When an O atom (neighbours Ga at 1.84 Å (which has 4 O), Zn at 1.92 Å (3 O), Zn at 1.94 Å (5 O); 2.42 Å from the defect) at interstitial H (charge 0; as H on metal; nearest metals Zn at 1.7 Å, Zn at 2.0 Å, Ga at 2.7 Å, Zn at 2.9 Å and In at 3.2 Å) in amorphous InGaZnO4 is calculated with HSE06 on r2SCAN geometries (remark: a learned potential made the glass; this form is never the stable one in HSE06), the N_s↑ − N_s↓ in the atom's PAW sphere is 0.004 electrons and the atomic p spin population (PAW sphere) is 0.130 electrons.
We ran r2SCAN on a Ga atom (neighbours O at 1.89, 1.90, 1.92, 2.04 and 2.07 Å; nearest metal Ga at 2.93 Å; 4.33 Å from the defect) at an O vacancy (charge +1; the missing O was bonded to 3 Ga; nearest metals Ga at 1.8 Å, Ga at 2.0 Å, Ga at 2.3 Å, Ga at 3.2 Å and Ga at 3.7 Å) in a-GaZnO (Ga:Zn = 5:1) (remark: a learned potential made the glass; this form is never the stable one in HSE06) and found that its N_s↑ − N_s↓ in the atom's PAW sphere is 0.003 electrons, its atomic p spin population (PAW sphere) is 0.003 electrons and its net spin of d character in the atom's projector augmented-wave sphere is 0.001 electrons.